DFT results

## ordered Ge0.5SiSn0.5C [P3m1]
PBE results
mean density of states in a window of roughly ±0.4 eV centred on EF: 0.123 states/eV per atom

## HfZr3Ti2N6 [P-3m1], +1% uniaxial strain along [11-20]
PBEsol results
mean density of states in a window of roughly ±0.4 eV centred on EF: 0.343 states/eV per atom
strain energy Es: 1.244 meV per atom
longitudinal stress in uniaxial tension (+) or compression (−): 3.755 GPa

## ordered Hf0.2Ti0.8Se2 [P-3m1], +2.4% biaxial strain in the (0001) plane, other dimensions held
PBE results
mean density of states in a window of roughly ±0.4 eV centred on EF: 0.292 states/eV per atom

## Co6Mn [Cmcm]
PBEsol results
remark: doubtful
mean density of states in a window of roughly ±0.4 eV centred on EF: 1.407 states/eV per atom
spin polarization near the Fermi level: -24.37 %
largest single-site spin moment (m_max): 1.300 μ_B

## V4AlTe8 [F-43m], on the lattice of Nb4AlTe8
PBE results
remark: doubtful
mean density of states in a window of roughly ±0.4 eV centred on EF: 0.448 states/eV per atom
spin polarization near the Fermi level: 70.33 %

## ordered Sb2Se0.5S0.5 [P-3m1], on the lattice of Bi4SeS
LDA results
remark: doubtful
mean density of states in a window of roughly ±0.4 eV centred on EF: 0.469 states/eV per atom

## W4Se3Te5 [Pm]
PBE+D3(BJ) results
mean density of states in a window of roughly ±0.4 eV centred on EF: 0.269 states/eV per atom

## Al8Ni7Co [Pmmm], +1% biaxial strain in the (001) plane, other dimensions held
PBEsol results
mean density of states in a window of roughly ±0.4 eV centred on EF: 0.485 states/eV per atom
spin polarization near the Fermi level: -2.64 %
largest single-site spin moment (m_max): 0.438 μ_B